DFT results

r2SCAN on r2SCAN+rVV10 geometries predicts that a surface Hf atom (bonded to 6 O, and to F of the adsorbate; 0.8 Å below the adsorbate-free surface's top heavy atom) beside reacted ClF3 (split into ClF (on O) and 2 × F (on Hf)) on clean (1̄11) face of HfO₂ in the monoclinic phase (coverage 0.76 × 10¹⁴ cm⁻²) (remark: other products may be lower) has a Hf Bader charge (ground state) of 2.63 e and a Bader charge of Hf with the core hole (hole charge included) of 2.79 e.